Computed values

r2SCAN+rVV10 run on otherwise passivated Si(001)-(2×1):Cl surface, reaction GeH2(g) → GeH2* (addition to dangling bonds; the Ge atom bridges the two sites) at the two atoms of one dimer (bare Si and bare Si), in-plane supercell area of 2.36 nm² finished: zero-point correction to the reaction energy (from the separated reactants to the product) = 0.15 eV